First-principles data

1. diamond cubic silicon (space group Fd3̄m), Se on a lattice site (Se_Si), charge +1, spin 1/2, about Td symmetry, nucleus: Si with 4 Si at 2.35 to 2.36 Å, 3.71 Å from the atom with the most spin, mean of 12 alike: PBEsol on HSE06 geometries (remark: the isotropic part lacks core polarization) isotropic ²⁹Si hyperfine coupling a -8.11 MHz, axial ²⁹Si hyperfine coupling b (A∥ = a + 2b) -0.46 MHz